HISS predicts that Zn4STe3 [No. 1] has a calculated widest gap in the density of states around E_F of 2.109 eV and a calculated energy gap between occupied and unoccupied states of 2.109 eV. PBEsol predicts that Cr substituting for Pd (site 2 of 2) in D022 NbPd3 [I4/mmm] (1 in 27) has a ΔE_sub of 1.54 eV. HSE06 predicts that a (100) film of Nb3W4Mo4 (about 14 Å thick (on the ordered crystal's own axes)) has a calculated E_gap of 0.00 eV. r2SCAN predicts that the (100) surface of Sc2Pd2Ag [P4/mbm] (3.7 Å film) has a work function φ of 3.82 eV. LDA predicts that Sn substituting for C (Sn(C)) in MnCO3 (manganous carbonate) [No. 13] (1 out of 6) (remark: not the ground state) has a total magnetic moment per cell of 30 μB and a maximum local spin moment of 4.809 μB. HSE06 gives Au substituting for Zn (Au(Zn)) (next to 4 Sc, 3 Zn and 4 Zr) in Sc2Zr3Zn2 [No. 160] (1 out of 8) (remark: doubtful: the average over energy may be far from the value at the Fermi level itself, and can even change the other way) a mean density of states in a window of roughly ±0.4 eV centred on E_F of 0.467 states/eV per atom. HSE06 gives a wurtzite-derived beryllium silicon nitride(010) slab (8.6 Å slab) a calculated E_gap of 4.81 eV. r2SCAN gives a CrPd8(100) slab [No. 139] (16.4 Å slab) (remark: not the ground state) a work function φ of 4.73 eV.